Computed values

Formula	Space group	Case	Functional	Remark	ΔE_f [eV]
tetragonal intermetallic La2Ag3GaAl4	P-4m2, No. 115	neutral Al_La defect, 30-atom supercell, elemental reference states	DFT-HSE06	doubtful: it includes the strain energy of another functional's geometry	3.83
trigonal Al3InB2P6	P3m1, No. 156	neutral Va_B defect (site 1 of 2), 36-atom supercell, elemental reference states	SevenNet-0+D3(BJ) (machine-learned potential)	-	1.45
Al3P2As	P3m1	neutral As vacancy, 24-atom cell, from the pure elements	SevenNet-l3i5 (machine-learned potential)	-	3.73
tetragonal intermetallic BaPt2Zn2	I4/mmm, No. 139	neutral H_i defect, 25-atom supercell, elemental reference states	PET-OMAD-S (machine-learned potential)	-	-0.25